DFT results

Q: What does DFT (r2SCAN) give for orthorhombic Sc₂InAl₂N₅ [Imm2] (68% unlike-species pairs, Imm2 ordering)?
A: The total energy minus that of the Imm2 configuration in which 37% of pairs are unlike is 41.53 meV/atom.